Simulation summary

A (112̄0) slab of 3R-CaSi₂ (space group R3̄m) was studied in r2SCAN meta-GGA, where its surface formation energy equals 1.11 J/m^2.
Within r2SCAN+rVV10, a (1 0 1̄) slab of SeTeZr (space group C2/m) is found to have a surface formation energy of 0.22 J/m^2.
The (01-11) surface of MgGeTe2 (space group P-3m1) was studied in r2SCAN+rVV10, where its surface formation energy equals 0.41 J/m^2.
Within r2SCAN meta-GGA, a (2 1 1) slab of Mo₃P₇ (space group Im3̄m) is found to have a surface formation energy of 1.07 J/m^2.